Calculated properties

When orthorhombic YScS2Br2 in Pmm2, no. 25 is calculated with hybrid DFT (HSE06), the calculated least direct gap is 3.37 eV and the calculated band gap with spin-orbit coupling is 3.18 eV.

When monoclinic Tl5PaTe5 in C2/m, no. 12 is calculated with r²SCAN+rVV10, the volume is 37.9 Å³ per atom.